First-principles data

r2SCAN+rVV10 predicts that a surface Si atom (bonded to 2 Si, and to Cl and Nb of the adsorbate; 0.2 Å above the adsorbate-free surface's top heavy atom) beside reacted NbCl5 (split into Cl2Nb (on Si) and 3 × Cl (on Si)) on bare (100)-oriented silicon surface with asymmetric dimers in a primitive (2×2) pattern (coverage 0.85 per nm²) (remark: other products may be lower) has a shortest Si-Si bond distance of 2.39 Å, a max. Si-Si bond distance of 2.43 Å, a Si–Cl(ads) bond length of 2.13 Å and a Si–Nb(ads) bond length of 2.54 Å.